[transition-state theory on ωB97M-V//r2SCAN+rVV10] amorphous HfO2 with 6.7 OH per nm², reaction [C4H7O2]* + Hf(NMe2)4 → NMe2* + [C4H7O2]Hf(NMe2)3* (Hf(NMe2)4 = tetrakis(dimethylamido)hafnium) at a full inhibitor layer of butanoic acid (bound by nPrCOOH + OH* → C4H7O2* + H2O; 5.0 per nm²), 1.19 nm² cell, gas at 10 Pa (remark: not checked against measurements; from a constrained structure, not a true saddle; one patch of a glass that a learned potential made; the final products' energy is unknown; with estimated vibrations): log10 of the net rate per site in s⁻¹, ignoring competing reactions (150 °C) = -34.6, log10 of the net rate per site in s⁻¹, ignoring competing reactions (250 °C) = -29.5, log10 of the net rate per site in s⁻¹, ignoring competing reactions (350 °C) = -26.0